Simulation summary

With GGA-PBEsol, we obtain for zinc nitride (R-3c, no. 167) a near-Fermi-level density of states (DOS, window half-width ≈ 0.2 eV) of 0.047 states/eV per atom.
With GGA-PBEsol, we obtain for Au2GeSe3 (Cm, no. 8) a calculated density of 8.107 g/cc, a mean nearest-neighbour distance of 2.473 Å, a length of lattice vector a of 6.950 Å, a lattice parameter b of 12.22 Å, a c of 6.843 Å and an interaxial angle β in the conventional cell of 97.41 degrees.
With r²SCAN, we obtain for Al7N2P5 (I-4m2, no. 119) a median energy of optical excitations of 5.680 eV.
Calculations on BiCN2F (Cmcm) with GGA-PBEsol yield a compression modulus of 76 GPa.
With HSE, we obtain for BaSrAg2Au2Sn2Se8 (P2, no. 3) (under biaxial strain of +2% in the (001) plane) a calculated minimum direct energy gap of 1.069 eV, a strain-induced change in total energy of 3.054 meV atom⁻¹ and a mean in-plane normal stress in the tension-positive convention of 0.759 GPa.
Calculations on Ti3CrB4 (R-3m) with SCAN+rVV10 (remark: doubtful: it includes the strain energy of another functional's geometry) yield a formation energy from the elements of -0.32 eV atom⁻¹.
With MS-PBEl, we obtain for TaCoAg2Al4 (P4/mmm, no. 123) a magnetic moment of 0.25 μ_B/atom.
Calculations on MnRhTe (F-43m, no. 216) with GGA-PBEsol yield a cell volume per atom of 18.5 Å^3/atom.
Calculations on PbBiSbB2O7 (R3, no. 146) (using the BaBiSbB2O7 cell parameters) with HSE yield a calculated minimum direct energy gap of 3.813 eV and a mh* (harmonic average over directions) of 0.654 m_0.
Calculations on PbCdSTe (R3m, no. 160) with r²SCAN yield a cell volume per atom of 34.9 Å^3/atom.
Calculations on YGaF6 (Fm-3m, no. 225) with SevenNet-0 (machine-learned potential) yield a cell volume per atom of 17.3 Å^3/atom.
Calculations on Fe2RhCo2NiGa2 (P-4m2, no. 115) with GGA-PBEsol yield an elastic stiffness constant C13 of 196.7 GPa, an elastic stiffness constant C33 of 215.8 GPa, an elastic stiffness constant C44 of 127.8 GPa, a max. atomic spin moment ms of 2.884 μB, a Poisson's ratio (Voigt–Reuss–Hill average) of 0.384 and a vL (polycrystal) of 5.366 km/s.